First-principles data

K₂BaCeBr₈ (Pmmm, orthorhombic) was studied in HSE, where its calculated band gap E_g equals 1.08 eV.

Tl2B2S5 (Cmcm) was studied in HSE, where its calculated band gap E_g equals 2.88 eV.

Within HSE, Rb₂TeCl₂F₄ (I4/mmm, tetragonal) is found to have a calculated band gap E_g of 3.93 eV.

Within GW (G₀W₀@r²SCAN), WO₃ (tungstic oxide) (P6₃cm, hexagonal) is found to have a calculated band gap E_g of 3.61 eV. In the lab, WO3 (P21/c) shows a band gap of 2.7 eV (n-type).

Na₃Y₂BiSe₆ (C2/m, monoclinic) was studied in r²SCAN+rVV10, where its calculated band gap E_g equals 2.75 eV.

Sn₂MoO₆ (P321, trigonal) was studied in r²SCAN+U, where its calculated band gap E_g equals 1.33 eV.

Within HSE, Cs₂KMnCl₆ (I4/mmm, tetragonal) is found to have a calculated band gap E_g of 1.67 eV.

TlNiOs2O8 (P-3) was studied in r²SCAN+U, where its calculated band gap E_g equals 0.00 eV.